| crystal | case | theory | remark | log10 of the ratio of the uptake rate on Cu(111) to that on SiO2 at 150 °C |
|---|---|---|---|---|
| clean Cu(111) compared with amorphous SiO2 with an OH density of 4.1 nm⁻² | initial uptake of (cyclopentadienyl)tris(dimethylamido)hafnium after the inhibitor ethanethiol (100 Pa; a layer with a one-molecule gap in each cell wherever it stays), under 10 Pa of precursor | transition-state theory on r2SCAN+rVV10 (no better than guessing on published processes) | this method missed its lab check on sticking probabilities; first steps on ideal surfaces, not a film's selectivity; one patch of a glass that a learned potential made; the slab has a lower form; this approach missed its lab check on selectivity | -15.7 |